Computed values

Task: estimate the LAK on r2SCAN geometries result for an In atom (with a share of the trapped electrons; neighbours O at 2.04, 2.18, 2.23, 2.34 and 2.59 Å; nearest metal Zn at 2.65 Å; 2.31 Å from the defect) at an O vacancy (charge 0; the missing O was bonded to 1 In, 1 Ga and 2 Zn; nearest metals Zn at 1.4 Å, Zn at 1.7 Å, In at 2.3 Å, Ga at 2.7 Å and Ga at 3.1 Å) in amorphous InGaZnO4 (cooled at 3 K/ps) (remark: such values missed their lab check, which had only other elements; a learned potential made the glass; includes a lasting rearrangement of the glass; the sign means little, as η is near 1).
Answer: ¹¹⁵In quadrupolar coupling constant C_Q 367 MHz and quadrupolar asymmetry 0.96

Task: estimate the LAK on r2SCAN geometries result for a Zn atom (bonded to 4 O; 3.58 Å from the defect) at an O vacancy holding one H (charge +1; as H on metal; the missing O was bonded to 1 In, 1 Ga and 1 Zn; nearest metals Ga at 1.8 Å, In at 2.0 Å, Zn at 2.8 Å, In at 3.4 Å and Zn at 3.7 Å) in amorphous In-Ga-Zn oxide (In:Ga:Zn = 5:1:6) (remark: such values missed their lab check; a learned potential made the glass).
Answer: C_Q(⁶⁷Zn) 19.0 MHz

Task: estimate the rev-vdW-DF2 result for the loss of one H atom from adsorbed CH3NH2 to the Mo(110) surface, leaving CH3NH* and H*.
Answer: TS N···H distance (bond cleavage) 1.34 Å, TS imaginary mode frequency with a frozen slab (absolute value) 1271 1/cm, net adsorbate charge at the transition state from Bader analysis -0.32 e and zero-point vibrational energy correction to the forward reaction barrier -0.20 eV

Q: What does ωB97M-V//ωB97X-D3(BJ) give for the gas-phase dissociation SiHMe2Cl⁻ → SiHMe2 + Cl⁻ (remark: not checked against measurements; the ion is at best metastable)?
A: The fragmentation energy at 0 K is 0.66 eV.

Q: What does HSE06 hybrid DFT give for an O atom (bonded to 3 Hf at 2.03 to 2.16 Å; 5.7 Å into the orthorhombic HfO2 from the interface) in a stack of HfO2 (orthorhombic, (100) orientation) on SiO2 (amorphous) (remark: one small model of the interface)?
A: The ground-state intrinsic atomic orbital charge q_IAO of O is -0.79 e.

Task: estimate the transition-state theory on HSE06-D3(BJ)//r2SCAN+rVV10 result for bis(2,4-dimethylpentadienyl)ruthenium adsorbed on a full inhibitor layer of bis(dimethylamino)dimethylsilane (bound by SiMe2(NMe2)2 + H* → SiC4H12N* + C2H7N; 2.1 per nm²) on amorphous SiO2 surface with an OH density of 4.1 nm⁻² (1.45 nm² cell, gas at 10 Pa) (remark: not checked against measurements; one patch of a glass that a learned potential made; the slab has a lower form; with estimated vibrations).
Answer: log10 of the equilibrium fractional coverage by the intact molecule at 250 °C, ignoring reactions -7.0

Q: What does rev-vdW-DF2 give for the reaction Si(CH3)(N(C(CH3)(NCH3))(CH3))* → Me-amd* + SiCH3* on Ir(111) (Me-amd: N,N'-dimethylacetamidinate) (remark: this method missed its lab check)?
A: The forward barrier Ea,fwd, referenced to the adsorbed reactant is 0.21 eV.

Q: What does HSE06 on r2SCAN geometries give for a Ga atom (bonded to 4 O; 3.63 Å from the defect) at interstitial H (charge -1; as a hydroxyl; nearest metals Zn at 2.4 Å, Zn at 2.5 Å, Ga at 2.5 Å, Zn at 2.8 Å and In at 3.1 Å) in In-Ga-Zn oxide (amorphous, 1:3:2 metal atomic ratio) (remark: such values missed their lab check; a learned potential made the glass; metals trap two of the electrons, and in HSE06 such forms are almost never as stable as charge +1; includes a lasting rearrangement of the glass)?
A: The ⁷¹Ga QCC (C_Q) is -22.5 MHz.

Task: estimate the r2SCAN+rVV10 result for tricarbonyl(cycloheptatriene)molybdenum adsorbed on a full inhibitor layer of (dimethylamino)trimethylsilane (bound by SiMe3(NMe2) + H* → SiC3H9* + C2H7N; 2.7 per nm²), less one molecule per cell, on amorphous Al2O3 surface with an OH density of 7.2 nm⁻² (1.11 nm² cell) (remark: not checked against measurements; one patch of a glass that a learned potential made; the slab has a lower form).
Answer: molecular adsorption energy (negative if bound) -1.02 eV

Q: What does PBE0-D3(BJ)//ωB97X-D3(BJ) give for the gas-phase dissociative ionization e⁻ + SnH2(NCMe) → SnH(NCMe)⁺ + H + 2 e⁻ (NCMe: acetonitrile) (remark: not checked against measurements)?
A: The reaction threshold energy from thermochemistry at 0 K is 8.47 eV.

Q: What does r2SCAN-D4//ωB97X-D3(BJ) give for the polar dissociation of an isolated InH3(OH2) molecule to InH3⁻ and H2O⁺ by electron impact (remark: not checked against measurements)?
A: The reaction threshold energy from thermochemistry at 0 K is 12.15 eV.

Q: What does scalar-relativistic r2SCAN give for the P + Co system (two neutral atoms in free space) (lowest electronic state found)?
A: The energy of the second-lowest electron configuration found relative to the lowest at r = 1.2 Å is 0.08 eV, the energy of the second-lowest electron configuration found relative to the lowest at r = 1.3 Å is 0.31 eV, the energy of the second-lowest electron configuration found relative to the lowest at r = 1.4 Å is 0.31 eV, the energy of the second-lowest electron configuration found relative to the lowest at r = 1.5 Å is 0.12 eV, the energy of the second-lowest electron configuration found relative to the lowest at r = 1.6 Å is 0.01 eV and the energy of the second-lowest electron configuration found relative to the lowest at r = 1.8 Å is 0.02 eV.

Task: estimate the r2SCAN+rVV10 result for the perovskite compound CaHfO3 ((111) film at 0% biaxial strain, space group P21/c) (remark: not checked against measurements).
Answer: O character of the VBM 0.94, Hf character of the VBM 0.05, relative contribution of Hf orbitals to the CB edge 0.84, relative contribution of Ca orbitals to the CB edge 0.09 and relative contribution of O orbitals to the CB edge 0.07

Q: What does r2SCAN+rVV10 give for polar orthorhombic (Pca21) Hf0.5Zr0.5O2 with Sc on 6.25% of the cation sites and compensating vacancies on 1.56% of the O sites (clamped to the polar phase's (111) plane at -2% biaxial strain, in its own lowest orientation, one quasi-random Hf15Zr15Sc2O63 cell)?
A: The mean net Bader charge of Sc is 2.11 e, the mean net Bader charge of Hf is 2.72 e, the mean net Bader charge of Zr is 2.68 e and the mean net Bader charge of O is -1.35 e.

Q: What does ωB97M-V/C-PCM//B3LYP-D4 give for Si–O scission (cluster: Si(CH3)2(OH)-OH, model for: low-k OSG, etchant: aq. HF2⁻) (3 further explicit waters, etchant at 1 mol/L, associative path) (remark: this method missed its lab check; the change with temperature is unreliable)?
A: The log10(k_Eyring/s⁻¹) per bond at 80 °C with 1 mol/L etchant is 0.9.

Q: What does r2SCAN meta-GGA give for polar orthorhombic (Pca21) ZrO2 with Y on 6.25% of the cation sites and compensating vacancies on 1.56% of the O sites ((111) film at +2% biaxial strain, one quasi-random Zr30Y2O63 cell, lowest unconstrained path found for polarization reversal in 32 formula units) (remark: not checked against measurements)?
A: The switching barrier Eb is 9.6 meV per formula unit.

Task: estimate the r2SCAN ΔSCF result for Ga incorporated on the Zr sublattice in baddeleyite (ZrO2) (charge -1, atom: Zr with 7 O at 2.06 to 2.30 Å, 3.5 Å from the defect) (remark: such values missed their lab check, which had only other elements).
Answer: EB(Zr 3d) − EB(Zr 3d, perfect crystal) -0.36 eV, initial-state Zr 3d binding-energy shift with respect to the pristine crystal -0.36 eV and screening contribution to the Zr 3d binding-energy shift with respect to the pristine crystal 0.00 eV

Task: estimate the transition-state theory on optB88-vdW//r2SCAN+rVV10 result for the reaction SiH3(NiPr2) → SiH2(NiPr2)* + H* (SiH3(NiPr2) = (diisopropylamino)silane) at a full inhibitor layer of butanethiol (bound by BuSH → C4H9S* + ½ H2; 5.7 per nm²), less one molecule per cell, on bare Ru(0001) (1.57 nm² cell, gas at 10 Pa) (remark: not checked against measurements; from a constrained structure, not a true saddle; the top may be a constrained point on the way into the layer; with estimated vibrations).
Answer: Arrhenius activation energy referenced to the adsorbed state at 250 °C 0.88 eV, log10 of the rate constant from the adsorbed state in s⁻¹ at 250 °C 3.5 and log10 of the reactive uptake coefficient at 250 °C -7.9

Q: What does RPBE ΔSCF on r2SCAN+rVV10 geometries give for a Mo atom (in ClMoO2; bonded to 2 O and Cl, and to 2 Co of the surface) of reacted MoO2Cl2 (split into ClMoO2 (on Co) and Cl (on Co)) on bare (0001)-oriented cobalt surface (coverage 1.19 per nm²) (remark: its lab check passed, but had no case like this; its calibration, in a metal, may not carry over; other products may be lower; less sure for a transition metal in a compound)?
A: The BE(Mo 3d5/2) relative to the Fermi edge with single-line experimental calibration is 229.10 eV.

Q: What does CCSD(T)//ωB97X-D3(BJ) give for the gas-phase dissociative ionization e⁻ + MoBr2(CO) → MoBr2⁺ + CO + 2 e⁻ (remark: not checked against measurements)?
A: The reaction threshold energy from thermochemistry at 0 K is 9.45 eV.

Q: What does rev-vdW-DF2 give for one Ni atom on free-standing monolayer 1H-NbS2 with one S vacancy in the upper face (remark: the same calculation in r2SCAN+rVV10 missed its lab check)?
A: The E_ads at the most favorable site, referenced to the isolated atom, positive for binding is 4.61 eV, the saddle-point energy for permeation relative to the free atom is -2.59 eV, the energy change on moving one Ni atom from the bulk to its most stable site is 0.26 eV, the formation energy of the pass-through transition state, referenced to bulk Ni is 2.28 eV, the lowest-energy-site energy with respect to an adatom on the pristine monolayer is -0.04 eV and the energy change from an adatom on the pristine sheet to the transition state for crossing the sheet is 1.99 eV.

Q: What does r2SCAN+rVV10 on rescaled rev-vdW-DF2 geometries give for Br in place of one Ni atom 3.8 Å below the Ni-terminated δ-Ni2Si(100) surface (axes b < a < c, Br relaxes off the site) (remark: the same calculation in rev-vdW-DF2 missed its lab check on pure metals; the clean slab may be magnetic)?
A: The energy to replace nickel with bromine, using ferromagnetic solid nickel and gas-phase HBr minus ½ H2 as reservoirs is 4.93 eV.

Q: What does r2SCAN meta-GGA give for the I2 stacking fault on (0001) in a random wurtzite Ga0.917B0.083N alloy (without segregation) (remark: this method missed its lab check; one plane may not have kept its fault)?
A: The planar fault energy is 33.9 mJ/m².

Q: What does r2SCAN+rVV10 give for rocksalt MgO with 5 Mg replaced by Be in a supercell of 16 formula units (lowest arrangement found, stress-free, space group P1) (remark: not checked against measurements; the rock-salt cell is probably only metastable)?
A: The average Mg–ligand bond length is 2.078 Å, the minimum bond length around Mg is 1.955 Å, the effective co-ordination number of magnesium is 5.8, the Δr_max(Mg) from the ideal site is 0.22 Å, the average Be–ligand bond length is 1.583 Å and the minimum bond length around Be is 1.533 Å.